Calculated properties

HSE06 run on In₂Al₂P₃Sb [R3m] finished: softest optical mode frequency at q = 0 (negative if unstable) = 45.74 cm⁻¹
PBEsol run on CoAsTe [Pmn21] (remark: without LO-TO splitting) finished: ω_max(Γ) = 284 cm⁻¹
r²SCAN run on CaCdSi [P63/mmc] (remark: without LO-TO splitting) finished: ω_max(Γ) = 295 cm⁻¹
HISS+SOC run on ordered SrSe₀.₂₅S₀.₇₅ [Cmmm] finished: computed band-gap energy = 3.62 eV